Within r2SCAN, an isolated As impurity in ordered Sn0.25Ge0.75 (space group No. 115) is found to have an enthalpy of solution of As of 0.28 eV, an As solution enthalpy at saturation of 0.43 eV, a misfit volume of As of 7.7 Å^3 and an enthalpy of solution at saturation relative to that from the pure element of 0.15 eV.
Within r2SCAN, an isolated As impurity in hafnium vanadium boride HfVB4 (space group No. 191) is found to have an enthalpy of solution of As of 3.91 eV and a misfit volume of As of 2.6 Å^3.
Within r2SCAN, a dilute As solute in Zr2GeN (space group P63/mmc) is found to have an enthalpy of solution of As of -0.74 eV, an As solution enthalpy at saturation of 0.47 eV and a misfit volume of As of -1.8 Å^3.
An isolated As impurity in Zr4CN3 (space group No. 166) was studied in r2SCAN, where its enthalpy of solution of As equals 0.81 eV, its As solution enthalpy at saturation equals 3.07 eV and its misfit volume of As equals 13.3 Å^3.
A dilute As solute in ZrTi4N (space group C2/c) was studied in r2SCAN, where its enthalpy of solution of As equals -1.68 eV, its As solution enthalpy at saturation equals 1.57 eV and its misfit volume of As equals -9.7 Å^3.